Calculated properties

RPBE//r2SCAN+rVV10 gives the reaction NH3(g) → N(surface) + 3/2 H2(g) on N adsorbed on clean Si(100)-p(2×2) with tilted dimers, 10.2 atoms/nm² (cell area 1.18 nm²) (remark: r2SCAN+rVV10 missed its lab check on metals; a rebuilt layer, which a real surface needn't reach) an average reaction energy from zero to this coverage of -0.16 eV. r2SCAN+rVV10 gives an O atom (bonded to H and C, and to La of the surface; donating an H bond to O) of intact adsorbed hexafluoroacetylacetone (enol) on hydroxylated hexagonal La$_{2}$O$_{3}$(0001) with a surface OH concentration of 10.0 × 10¹⁴ cm⁻² (0.83 nm⁻² coverage) (remark: one of several forms of this termination; the surface is metastable, as it has a lower form; a bond of the surface opens) a bonded O–H distance of 1.00 Å, a bonded O–C distance of 1.43 Å, an interatomic distance of the O-La bond (adsorbate to substrate) of 2.83 Å, a H···O distance of the donated hydrogen bond of 1.66 Å and a height h above the top non-H atom of the adsorbate-free slab of 1.0 Å. HSE predicts that the nitrogen–yttrium complex (NO–YHf) in monoclinic HfO$_{2}$ (most stable configuration of each charge state) (remark: the supercell may bias an open shell's anisotropy; not checked against measurements) has a strain derivative of the defect formation energy, dE_f/dε, for biaxial tension in the (001) plane, q = +3, E$_{F}$ at the VBM of -126 meV/% and a first derivative of the defect formation energy with respect to tensile strain, [100] uniaxial stress, q = +3, Fermi level pinned at the top of the valence band of -66 meV/%. r²SCAN predicts that the chlorine–phosphorus complex (ClTe–PTe) in zinc-blende CdTe (charge 0, Cs symmetry, atom: the defect's Cl, with 3 Cd as neighbours) has a largest principal self-force constant with all other atoms frozen of 2.08 eV/Å², a self-force constant along the middle principal axis with the rest of the lattice frozen of 1.92 eV/Å² and a minimum principal value of the onsite force-constant tensor Φ$_{ii}$ (all other atoms clamped) of 1.01 eV/Å². HSE predicts that the aluminum–calcium complex (AlY–CaY) in cubic Y$_{2}$O$_{3}$ (charge 0, spin 1/2, on the Y site with 6 O at a mean 2.28 Å and the Y site with 6 O at a mean 2.28 Å, about C1 symmetry, nucleus: O with 2 Y at 2.22 to 2.28 Å and 1 Ca at 2.37 Å, with the most spin) (remark: a lower, rearranged state exists) has a spin-up minus spin-down p occupation in the atom's PAW sphere of 0.661 electrons. rev-vdW-DF2 gives the reaction NbI5* → NbI4* + I* on Si-terminated NbSi2(10-12) precovered with 5.2 I per nm² (1.53 nm² cell) (remark: this method missed its lab check on clean surfaces' barriers; it may split as it lands; only an estimate, as no saddle converged) a forward activation barrier from the adsorbed reactant of 0.09 eV. r2SCAN+rVV10 on rescaled r2SCAN geometries gives O trapped at a vacancy of Nb in NbB$_{2}$ [P6/mmm, no. 191] (O coordination: 2 B, incl. E$_{f}$(V_Nb) vs. elemental Nb, O source: O$_{2}$ gas) (remark: not checked against measurements; the real crystal is probably full of vacancies, unlike this ideal one) a dissolution energy neglecting zero-point vibrations of 1.79 eV and an impurity solution energy after r2SCAN zero-point correction of 1.86 eV. r2SCAN on HSE06 geometries gives osmium on the titanium site (OsTi) in rutile TiO$_{2}$ [P4$_{2}$/mnm, no. 136] (charge +3, spin 1/2, about D2h symmetry, nucleus: O with 1 Os at 1.84 Å and 2 Ti at 2.14 to 2.15 Å, 1.84 Å from the atom with the most spin, mean of 2 alike) a nuclear quadrupole coupling constant of ¹⁷O of -1.68 MHz and a spin density integrated over the atom's Voronoi cell of -0.017 electrons. CCSD(T)//ωB97X-D3(BJ) predicts that the dissociation of gaseous Co(CO)$_{2}$(NO)(PH$_{3}$) into Co(CO)$_{2}$(PH$_{3}$) and NO (remark: not checked against measurements; some of this molecule's thresholds have a large triples correction; spin-contaminated) has a BDE at 0 K of 2.35 eV. harmonic transition-state theory on RPBE//rev-vdW-DF2 predicts that the surface step Ru(acac)2(CO)$_{2}$* → Ru(CH$_{3}$C(O)CHC(CH$_{2}$)O)(acac)(CO)$_{2}$* + H* on a slab of Ru(0001) carrying 23.9 preadsorbed B atoms per nm² (1.59 nm² cell, acac: acetylacetonate) (remark: the surface itself rearranges; the search may have missed a lower arrangement of the layer; may be too fast, as any rise to the separated fragments isn't counted; the reactant is unbound in this method, so this means little) has a log10(k$_{f}$/s⁻¹) at 200 °C of -2.2, a log10(k$_{f}$/s⁻¹) at 300 °C of 0.3 and a log10(k$_{f}$/s⁻¹) at 400 °C of 2.1. GGA-PBEsol gives nickel at the coincidence-lattice interface between Mo(110) and the Si-terminated (111) face of cubic 3C-SiC (one solute atom per 0.84 nm², with SiC strained 2.3% and 0.2% to fit a 6:5 surface-cell match at 19.5° rotation) (remark: not checked against measurements; an idealized interface, with no sites tried inside the SiC) a segregation energy at the preferred site with respect to the substitutional position in bulk Mo (negative = exothermic) of -0.71 eV. HSE06 on r2SCAN geometries predicts that Si on As's site at the Ga core of the Frank partial of vacancy type in GaAs [F$\bar{4}$3m, no. 216] (b = 1/3⟨111⟩, line direction ⟨110⟩, stacking fault on (111), lowest-energy core structure found, one defect per 16.0 Å of dislocation line) (remark: not checked against measurements; includes the potential of a charged line, which depends on the cell) has a core-site defect level (+1/0) above bulk E$_{v}$ of 0.16 eV and a core-site defect level (0/-1) above bulk E$_{v}$ of 0.25 eV.